Task: estimate the r²SCAN result for rubidium germanium trichloride [No. 161].
Answer: optical permittivity ε$_{opt}$ 3.32

Task: estimate the r²SCAN result for mercury(II) orthoborate [No. 167].
Answer: electronic contribution to the dielectric constant from r2SCAN 4.04

Task: estimate the r²SCAN result for ScAu$_4$ [No. 87] (element: Au).
Answer: average screening contribution to the Au 4f7/2 shift 0.03 eV

Task: estimate the r²SCAN+rVV10, averaged at 300 K result for mercury indium selenide [No. 7].
Answer: average hole effective mass 1.24 m_e

Q: What does r²SCAN with independent particles and r²SCAN's gap, at long wavelengths give for AgSiAs [R3m]?
A: The independent-particle birefringence Δn in the long-wavelength limit is 0.008 and the n(0) (IPA) is 3.41.

Task: estimate the HSE06 result for CsBi(SO$_4$)$_2$ [No. 148].
Answer: calculated band gap 5.97 eV

Q: What does r²SCAN give for Nb$_5$Bi$_2$ [No. 139]?
A: The energy relative to the most stable decomposition products is 27 meV atom⁻¹ and the total density of states (TDOS) at E$_F$ is 0.74 per eV per atom.

Task: estimate the PBEsol result for Fe$_3$AlH [No. 221].
Answer: max. current spin polarization P$_{max}$ over all directions (e–ph scattering only) 36 %

Q: What does r²SCAN+rVV10 give for YAs$_2$O$_4$Cl [No. 38]?
A: The net magnetization is 0.00 μB/atom.

Q: What does r²SCAN give for ordered Mg$_{1.5}$Hg$_{0.5}$Pd [No. 123]?
A: The mass density is 7.80 g/cm³, the energy relative to the most stable decomposition products is 2 meV atom⁻¹, the cohesive energy per atom is 2.86 eV per atom and the total density of states (TDOS) at E$_F$ is 0.32 per eV per atom.

Q: What does r²SCAN+rVV10 give for CaLaRu$_4$B$_4$ [No. 123]?
A: The principal EFG component V$_{zz}$ at La is -28.60 10²¹ V/m², the field-gradient asymmetry (V$_{xx}$ − V$_{yy}$)/V$_{zz}$ at the La nucleus is 0.00, the highest nuclear quadrupole resonance frequency of lanthanum-139 is 30.52 MHz and the quadrupole coupling constant C$_Q$ of ¹³⁹La is 142.44 MHz.

Task: estimate the r²SCAN with independent particles and HSE06's gap result for SnF$_3$ [No. 139].
Answer: high-frequency dielectric constant ε$_∞$ in the independent-particle approximation 2.83, polarization anisotropy of the absorption onset 0.19 eV, theoretical maximum solar cell efficiency for a film 500 nm thick 0.0 % and α(589 nm) 0.00 per μm

Task: estimate the PBEsol with the coupling to phonons result for La$_2$Te [No. 139].
Answer: linear specific heat coefficient 10.71 mJ/(mol K²)

Q: What does PBEsol, quasi-harmonic to first order give for NaB$_6$ [No. 221]?
A: The direction-averaged linear CTE at room temperature from PBEsol is 5.0 ppm/K, the DFT-PBEsol average linear TEC in the range 300–1000 K is 7.2 ppm/K and the thermodynamic Gruneisen parameter γ$_{th}$ from PBEsol at room temperature is 0.82.

Q: What does HSE06 give for Ho$_2$MgTiO$_6$ [No. 11] (remark: 4f levels left out)?
A: The calculated smallest valence-to-conduction band separation at the same k-point is 4.88 eV.

Q: What does r²SCAN give for antimony selenide bromide [No. 62]?
A: The calculated Kane energy parameter of the lowest vertical band-to-band transition is 0.26 eV.

Q: What does r²SCAN+rVV10 give for ScCl$_2$F [No. 71]?
A: The mass density is 2.60 g/cm³, the energy relative to the most stable decomposition products is -1 meV atom⁻¹ and the cohesive energy per atom is 5.03 eV per atom.

Q: What does r²SCAN, of the electrons alone, at long wavelengths give for KIn(OH)$_4$ [No. 5]?
A: The refractive index is 1.662 and the refractive index anisotropy (Δn) is 0.013.

Q: What does LDA give for Ti$_2$CN [No. 166]?
A: The attenuation length at a wavelength of 30.4 nm from time-dependent DFT is 14.7 nm, the attenuation length at a wavelength of 58.4 nm from time-dependent DFT is 5.8 nm, the reflectivity at 30.4 nm (TDDFT) is 0.89 % and the reflectivity at 58.4 nm (TDDFT) is 25.6 %.

Task: estimate the r²SCAN+rVV10 result for NaPH$_2$S$_4$ [No. 43].
Answer: E$_f$ -0.47 eV per atom

Q: What does r²SCAN+rVV10 give for Li$_5$Sb$_4$ [No. 71]?
A: The atomic volume is 20.7 Å3/atom.

Task: estimate the r²SCAN+rVV10 result for ThOsBe [Imma].
Answer: E$_f$ -0.12 eV per atom

Task: estimate the r²SCAN result for TiNi3-type ThPd3 [P63/mmc].
Answer: electron group velocity at the Fermi surface 5.52 10⁵ m/s

Task: estimate the r²SCAN result for Yb$_2$ThS$_4$ [No. 122].
Answer: atomic volume 21.5 Å3/atom